[r²SCAN on HSE06 geometries] HfSiO4 (I41/amd), F_{O}-H_{i} pair, charge +1, spin 1/2, about C1 symmetry, nucleus: O with 1 Si at 1.64 Å and 2 Hf at 2.14 to 2.27 Å, 2.19 Å from the atom with the most spin (remark: this charge is never the stable one; the sign means little, as η is near 1): nuclear quadrupole coupling constant of ¹⁷O = -2.86 MHz